Simulation summary

DFT (r2SCAN) gives Zr₅FePb₃ (P6₃/mcm) a magnetic moment at the Fe site of 2.34 μ_B and a magnetic moment at the Pb site of 0.04 μ_B.